First-principles data

alpha-quartz silicon dioxide, nitrogen at the oxygen position complexed with germanium at the silicon position, charge 0, C1 symmetry, local vibrational mode: the only one, an asymmetric Si-N-Ge stretch, in a phonon gap | RPBE at r2SCAN's lattice (remark: its lab check passed, but had no case like this) | harmonic wavenumber 939 cm-1
Si(110) surface with all other sites capped by H, band of the Si-H stretch of SiH2 bonded to C and Si (2 modes per cell) at the reacting site after the step SiH3CH3(g) → SiH2CH3* + H* (at two bonded surface atoms (bare Si and bare Si)), 1.3 nm² cell | GGA-PBEsol (remark: the product may have lower forms) | harmonic wavenumber (intensity-weighted mean) 2131 cm-1
beta-silicon nitride, carbon at the silicon position complexed with aluminum at the silicon position, charge 0, C1 symmetry, local vibrational mode: the 2nd highest of 3 | HSE06 at r2SCAN's lattice | harmonic wavenumber 1260 cm-1